Simulation summary

Compound & Symmetry & System & Theory & Remark & Energy of formation [eV] \\
\hline
CsK2YbP2O8 & P-3m1 & neutral vacant K site, 28-atom cell, from the pure elements & DFT (r2SCAN) & doubtful: the result may have an error that comes from the set-up or the analysis & 5.0 \\
NpAl2 & Fd-3m & neutral N interstitial, 24-atom cell, Np-rich & DFT (LDA) & doubtful & -3.1 \\
MgAgF4 & P2_1/c & neutral vacant F site (3-fold site), 24-atom cell, from the pure elements & rev-vdW-DF2 & doubtful: it includes the strain energy of another functional's geometry & 1.9 \\
NaGeBiTe3 & P3m1 & neutral vacant Bi site, 24-atom cell, from the pure elements & DFT (r2SCAN) & - & 2.4 \\
Sc8As3Te3Se & R-3m & neutral Se-on-As antisite, 30-atom cell, from the pure elements & SevenNet-0 (machine-learned potential) & - & -0.3 \\
Zr2Zn3Ga3 & Pmmm & neutral Zn vacancy (site 1 of 3), 32-atom cell, from the pure elements & hybrid DFT (HSE06) & doubtful: it includes the strain energy of another functional's geometry & 1.8 \\
Sn3GeSi6 & Cm & neutral Ge-on-Si antisite (site 1 of 6), 30-atom cell, from the pure elements & DFT (r2SCAN) & - & -0.1 \\
K2RuO2F4 & C2/m & neutral interstitial H, 36-atom cell, from the pure elements & DFT (r2SCAN) & - & -1.1 \\
W3MoSe7Te & Pm & neutral Te-on-Se antisite (site 6 of 7), 24-atom cell, from the pure elements & OFR2 & doubtful: it includes the strain energy of another functional's geometry & 0.8 \\
TaNi6In & P4/mmm & neutral vacant Ni site (next to 4 In and 8 Ni), 32-atom cell, from the pure elements & PET-OMat-S (machine-learned potential) & - & 0.9 \\
MnPdNi4 & F-43m & neutral vacant Pd site, 24-atom cell, from the pure elements & DFT (r2SCAN) & doubtful & 2.2 \\
ZnV2O4 & R3m & neutral vacant O site (site 2 of 4), 28-atom cell, from the pure elements & hybrid DFT (HSE06) & doubtful: it includes the strain energy of another functional's geometry & 5.7 \\